First-principles data

## Ca3NF3 [Pm-3m, #221]
PBEsol results
calculated band gap: 2.17 eV